Simulation summary

At the rev-vdW-DF2 level, SnCd2Se2Te in P3m1 shows an electronic DOS in a window of about ±0.2 eV centered on the Fermi energy of 0.141 states/eV per atom.

At the DFT (LDA) level, orthorhombic In₂Cu₃Au₃ in Amm2, No. 38 shows an electronic DOS in a window of about ±0.2 eV centered on the Fermi energy of 0.332 states/eV per atom.

At the DFT-PBEsol level, orthorhombic ordered Ta₀.₇₅Nb₀.₂₅C in Pmmm, No. 47 (ε_[001] = +0.75%, uniaxial) (remark: doubtful: the k-mesh, or the interpolation on it, may be too coarse) shows an electronic DOS in a window of about ±0.2 eV centered on the Fermi energy of 0.316 states/eV per atom.

According to DFT-r2SCAN, tetragonal ordered Sn₀.₅Ge₀.₅ in I4̄m2, No. 119 has an electronic DOS in a window of about ±0.2 eV centered on the Fermi energy of 0.401 states/eV per atom and an average electron speed at the Fermi level of 13.07 10⁵ m/s.

According to DFT-PBEsol, Cu2NiSnSe4 in I-4 (+1% biaxial strain in the (110) plane) has an electronic DOS in a window of about ±0.2 eV centered on the Fermi energy of 0.710 states/eV per atom, a strain energy of 1.111 meV atom⁻¹ and a direction-averaged in-plane stress σ_ip (positive for tension) of 0.848 GPa.

At the DFT (LDA) level, MoN in P-62m (on the lattice of TaN) shows an electronic DOS in a window of about ±0.2 eV centered on the Fermi energy of 1.003 states/eV per atom.

At the PW91 level, orthorhombic ZrSi in Cmmm, No. 65 shows an electronic DOS in a window of about ±0.2 eV centered on the Fermi energy of 0.451 states/eV per atom.

At the DFT (LDA) level, C11b NbSi2 in I4/mmm shows an electronic DOS in a window of about ±0.2 eV centered on the Fermi energy of 0.314 states/eV per atom and an average electron speed at the Fermi level of 6.781 10⁵ m/s.